DFT results

According to r²SCAN+rVV10, Ir2Ni2S5 (Pbcn) has a magnetic moment of 0.00 μB/atom.
According to r²SCAN, Be17Fe2 (R-3m) has a shear modulus G of 125 GPa and an elastic modulus (E) of 284 GPa.
At the r²SCAN level, SnSc2 (P63/mmc) shows a magnetic moment of 0.59 μB/atom.
According to r²SCAN+rVV10, NiSi2Se5F (P-1) (remark: the magnetic order is undecided) has a magnetic moment of 0.00 μB/atom.
According to r²SCAN, the (101) surface of ordered MgSiAs0.5P1.5 (C2) has a surface formation energy of 0.87 J/m2.
According to r²SCANh, RuAg2CO2F6 (P-1) (remark: the magnetic order is undecided) has a largest local moment of 1.20 μ_B, a J_s of 0.00 T and an energy by which FM order is favored over the best competing order of 0.0 meV per magnetic atom.
According to r²SCAN, Mn3CaGe (Pm) has an atomic volume of 21.2 Å3/atom.
At the r²SCAN+rVV10 level, WSb2Se5 (P1) shows a D_calc of 6.26 g/cm³, an energy above the lowest-energy combination of other phases of 44 meV atom⁻¹ and a cohesive energy of the solid of 3.80 eV atom⁻¹.
At the r²SCAN level, Rb4KBaMg8Ga8(NO)F48·2H2O (P1) shows an atomic volume of 13.8 Å3/atom.
At the r²SCAN level, ordered Sr0.5Ca0.5HfO3 (Cmcm) shows a D_calc of 7.29 g/cm³ and a cohesive energy of the solid of 7.00 eV atom⁻¹.
According to HSE06, MoFeO3 (C2/m) has an atomic volume of 11.6 Å3/atom.
At the r²SCAN level, the (110) surface of TcNb2 (I4/mmm) shows a WF of 4.37 eV.
According to r²SCAN+rVV10, Sb2B4O5F8 (P1) has a compression modulus of 24 GPa.
At the r²SCAN level, FeNbGe (Pnma) shows a shear modulus G of 83 GPa and an elastic modulus (E) of 216 GPa.
According to r²SCAN, PdFe2Mn (P63/mmc) has a D_calc of 8.31 g/cm³, an energy above the lowest-energy combination of other phases of 338 meV atom⁻¹, a cohesive energy of the solid of 4.10 eV atom⁻¹ and a density of states at the Fermi energy of 0.64 per eV per atom.
At the r²SCAN+U level, Mo3Fe7O18 (Cmmm) shows an atomic volume of 11.9 Å3/atom.